crystal	symmetry	case	theory	remark	result
monoclinic Ga₃NPAs	Cm	(010) facet, 3.7 Å thick layer	r²SCAN+D3(BJ)	doubtful: it includes the strain energy of another functional's geometry	γ_surf 0.7 J m⁻²
rhombohedral BAlSb₂	R3m	neutral V_{Al}, 28-atom host supercell, chemical potentials taken from the elemental phases	PBE	-	ΔE_f 0.7 eV
monoclinic SnPtTe₄	C2/m	(100) facet, 5.5 Å thick layer	PBE	-	EA 4.7 eV
trigonal TaWN₂	P3m1	(112̄0) facet, 6.1 Å thick layer	PBEsol	-	workfunction 3.8 eV
KLiMnO2	C2/m	neutral Li vacancy, 30-atom cell	LDA	-	average nearest-neighbor outward relaxation at the defect site 0.220 Å; largest displacement of a host atom 0.442 Å
tetragonal SnGeSi₁₄	P4̄2m	Ga_{Si} (site 5 of 5), 1 out of 28	PBE	doubtful	total magnetization of the cell 0.250 Bohr magnetons; largest local magnetic moment (spin contribution) 0.025 Bohr magnetons
monoclinic aluminum chloride	C2/m	2D slab, layer number N = 1	r²SCAN+D3(BJ)	-	energy of cleavage 0.2 J m⁻²
monoclinic Ta₂Nb₂CN₃	C2/m	(010) facet, 4.5 Å thick layer	PBE	-	electronic DOS in a window of about ±0.2 eV centered on the Fermi energy 0.657 states/eV per atom
α-tin	-	Si_{Sn}, 1 out of 32	optB88-vdW	-	substitutional energy 0.5 eV
hexagonal Ti₂SeS	P6̄m2	(112̄0) facet, 6.6 Å thick layer	vdW-DF-cx	-	workfunction 3.7 eV
sodium hexafluoroarsenate	-	(001) thin film, ~8 Å thick, indexed on the ordered crystal's axes, outermost F replaced by Br	PBEsol	-	ionization energy 7.4 eV
orthorhombic Mn₃Fe₃Ge₂	Amm2	Co_{Mn} (site 1 of 2), 16.7% Co substitution	LDA	-	electronic DOS in a window of about ±0.4 eV centered on the Fermi energy 1.184 states/eV per atom; spin polarisation near the Fermi level -3.51 %; total magnetization of the cell 19.13 Bohr magnetons; largest local magnetic moment (spin contribution) 1.746 Bohr magnetons
monoclinic W₂MoS₅Te	Cm	neutral Sᵢ, 27-atom host supercell, chemical potentials taken from the elemental phases	PET-OMat-S+D3(BJ) (machine-learned potential)	-	ΔE_f 2.5 eV
rhombohedral ZnGe₂SiTe₂	R3m	2D slab, thickness of 2 layers	PBE+D3(BJ)	-	energy of cleavage 0.7 J m⁻²
2H-molybdenum ditelluride	-	Sb_{Te}, 6.25% Sb substitution	r²SCAN+rVV10	-	unit-cell edge length a 3.559 Å; c-axis length 13.85 Å; mean distance between the dopant and its 3 nearest neighbours 2.736 Å; relative variation of the volume per atom -1.784 %
trigonal Zn₂SeTe	P3m1	(112̄0) facet, 8.3 Å thick layer	PET-OMAD-S (machine-learned potential)	-	γ_surf 0.3 J m⁻²